DFT results

Task: estimate the PBE0-D3(BJ)//ωB97X-D3(BJ) result for the gas-phase dissociative electron attachment e⁻ + GaCl(NEt2) → GaCl + NEt2⁻ (remark: not checked against measurements).
Answer: thermochemical threshold energy at 0 K 0.22 eV

Q: What does r2SCAN-D4//ωB97X-D3(BJ) give for the gas-phase ion-pair dissociation e⁻ + GaBr₂I → GaBrI⁺ + Br⁻ + e⁻ (remark: not checked against measurements)?
A: The thermochemical threshold energy at 0 K is 7.81 eV.

Q: What does B2GP-PLYP-D3(BJ)//ωB97X-D3(BJ) give for the gas-phase dissociative electron attachment e⁻ + SeOF → SeF⁻ + O (remark: not checked against measurements)?
A: The thermochemical threshold energy at 0 K is 2.11 eV.

Q: What does PBE0-D3(BJ)//ωB97X-D3(BJ) give for O-atom loss on electron ionization of gaseous Ni(O)H (products: NiH⁺ + O + 2 e⁻) (remark: not checked against measurements; a ground state's spin is unsure)?
A: The thermochemical threshold energy at 0 K is 11.49 eV.